DFT results

According to PBEsol, ZnAgPS$_{3}$O (No. 1) has a G$_{Hill}$ of 17.44 GPa, an isotropic Young's modulus in the Voigt–Reuss–Hill (VRH) scheme of 45.23 GPa, a highest Gamma-point phonon wavenumber of the calculated cell of 962.8 cm-1, an energy of mixing ΔE$_{mix}$ (reference states: AgZnPO$_{4}$ and AgZnPS$_{4}$, both in space group I$\bar{4}$) of 18.57 meV/atom, a Poisson's ratio from the Hill-averaged bulk and shear moduli of 0.297 and a longitudinal acoustic velocity (polycrystalline average) of 3.979 km/s.